First-principles data

## Si2CN4 (space group Aea2), vanadium-for-silicon substitution
r2SCAN results
distance from the V atom to its nearest neighbour, N (charge -2): 2.01 Å
displacement of the V atom from the lattice site (charge -2): 0.39 Å